DFT results

When Ca2HfTiO6 (space group P4/mcc) is calculated with AK13 (remark: doubtful), the average electron effective mass is 1.43 mₑ.
We ran LDA on cubic lithium platinum bromide (Li$_2$PtBr$_6$) (space group Fm-3m) and found that its average electron effective mass is 0.31 mₑ.
We ran r2SCAN on orthorhombic carbon dioxide (space group Pnma) (at 1 GPa) and found that its average electron effective mass is 0.75 mₑ.
We ran TM on ScSiNO2 (space group Imma) and found that its average electron effective mass is 0.84 mₑ.
When C6H6N2O2Te (space group P-1) (at 0.5 GPa) is calculated with r2SCAN+D4+SOC, the average electron effective mass is 2.08 mₑ.
We ran HSE06 on BeHgSiSe4 (space group I-4) and found that its average electron effective mass is 0.18 mₑ.
We ran r2SCAN on CoAsO4 (space group C2/m) and found that its average electron effective mass is 1.09 mₑ.
We ran r2SCAN on rhombohedral Ga$_4$B$_3$P$_7$ (space group R3) and found that its average electron effective mass is 0.32 mₑ.
We ran mTASK on trigonal BaBiSbO$_6$ (space group P312) and found that its average electron effective mass is 0.74 mₑ.
When triclinic ordered Rb$_{0.5}$K$_{0.5}$HSO$_3$ (space group P1) (+3% strain along the [001] axis, no transverse cell relaxation) is calculated with r2SCAN, the average electron effective mass is 1.54 mₑ.
When rhombohedral MgZn$_6$Se$_5$Te$_2$ (space group R3m) (-0.8% biaxial strain parallel to (0001)) is calculated with r2SCAN, the average electron effective mass is 0.13 mₑ.
When trigonal ZrS$_2$O$_6$ (space group P-3m1) is calculated with LDA, the average electron effective mass is 0.90 mₑ.